First-principles data

According to DFT-PBEsol, the scandium gallium oxide ScGaO3 (space group R-3, #148) has a density of 5.016 g/cm³, a mean distance to the nearest neighbour of 2.001 Å, a lattice constant a of 5.234 Å, a lattice constant c of 13.62 Å, a mean distance from Sc to its 6 nearest neighbours of 2.144 Å and a mean distance from Ga to its 6 nearest neighbours of 1.996 Å.

At the DFT-PBE level, chalcopyrite InAgSe2 (space group I-42d, #122) shows a density of 5.458 g/cm³, a mean distance to the nearest neighbour of 2.653 Å, a lattice constant a of 6.194 Å, a lattice constant c of 12.07 Å and a mean distance from Ag to its 4 nearest neighbours of 2.673 Å. Experiment gives it a density of 5.81 g/cm³ (chalcopyrite, X-ray) and a = 6.102, c = 11.69 Å (chalcopyrite, 298 K).

According to PBE+D3(BJ), a neutral Se-on-Ge antisite in a sheet of GeSe2 (supercell size: 36 atoms) has a theoretical widest gap near the Fermi level of 0.538 eV and a theoretical gap between filled and empty levels of 0.538 eV.

According to DFT (LDA), the (11-20) surface of SiGe (space group P3m1) (7.9 Å film, hydrogen-capped) has an ionization potential of 4.7 eV.

According to DFT-PBE, Sn substituting for Ti (site 2 of 2) in ZrTi2H3 (space group Pm) (1 in 8) has a density of states within about 0.4 eV of the Fermi level of 0.581 states/eV per atom.

According to DFT-PBE, ordered Hf0.25Zr0.5Ti0.25N (space group Pmm2, #25) has a formation energy of -1.7 eV per atom.

At the PET-OMAD-S (machine-learned potential) level, Mg substituting for Ga in GaIn3N4 (space group P-43m) (1 in 4) shows a substitution energy of 0.4 eV.

According to DFT-PBE, a neutral N vacancy defect (site 1 of 8) in ordered Ge0.5Si2.5N4 (space group Pm, #6) (supercell size: 28 atoms) has a net spin moment of the cell of 0.957 μB and a largest spin moment on one atom of 0.133 μB.

At the DFT-PBEsol level, the (100) surface plane of tungsten ruthenium oxide WRuO4 (space group Cmmm, #65) (13.5 Å thick film) shows a surface energy of 1.4 J/m².

At the DFT-r2SCAN level, N on the O site in RbCOF3 (space group P21/c, #14) (1 in every 4 substituted) shows a net spin moment of the cell of 1 μB.

According to PET-MAD-S 1.6 (machine-learned potential), Zn on the Sb site in Ge2SbGaTe5 (space group P3m1, #156) (1 in every 4 substituted) (remark: doubtful: it includes the strain energy of another functional's geometry) has a substitution energy of -0.3 eV.

According to DFT-PBE, a (10-10) film of TaW2 (about 8 Å thick ({211} on the underlying cubic axes)) has a lattice constant a of 2.793 Å, a lattice constant b of 4.550 Å, a mean distance to the nearest neighbour of 2.617 Å and a height between the outermost atoms of 6.189 Å.

According to DFT-r2SCAN, the (010) surface plane of titanium nickel germanide TiNiGe2 (space group Pmn21, #31) (11.5 Å thick film) has a work function of 4.1 eV.

According to RPBE+D3, a neutral Al-on-As antisite (next to 4 Al) in Al2InPAs2 (space group Imm2, #44) (supercell size: 30 atoms) has a net spin moment of the cell of 1.984 μB and a largest spin moment on one atom of 0.174 μB.

According to revPBE, the (001) surface plane of fcc Co (3.5 Å thick film) has a density of states within about 0.2 eV of the Fermi level of 1.146 states/eV per atom, a spin polarisation near the Fermi level of -73.00 % and a largest spin moment on one atom of 1.806 μB.

At the optB88-vdW level, a film, in (11-20) orientation, of ordered Mg0.5Zn0.5Se (thickness ≈ 8 Å, Te substituted for the outermost Se) shows an electron affinity of 3.7 eV.